## TaIrPd$_{2}$ in No. 139
DFT-r2SCAN results
shear modulus: 110 GPa
Young's modulus: 289 GPa

## BaHgS$_{2}$ in No. 26
r2SCAN+rVV10 results
shear modulus: 20 GPa
Young's modulus: 51 GPa

## Cu3Si4O10(OH)2 in P-1
r2SCAN+U+rVV10 results
shear modulus: 35 GPa
Young's modulus: 87 GPa

## NiSi$_{2}$ in No. 225
DFT-PBEsol results
shear modulus: 52 GPa
Young's modulus: 141 GPa

## Ta2HgC in P-3m1
DFT-r2SCAN results
shear modulus: 80 GPa
Young's modulus: 210 GPa

## CuPt-ordered Ga2AsP in R3m
DFT-r2SCAN results
shear modulus: 52 GPa
Young's modulus: 129 GPa

## inverse trirutile Cr2WO6 in P42/mnm
r2SCAN+U results
shear modulus: 115 GPa
Young's modulus: 296 GPa

## Ca$_{2}$V$_{2}$O$_{7}$ in No. 2
DFT-r2SCAN results
shear modulus: 42 GPa
Young's modulus: 106 GPa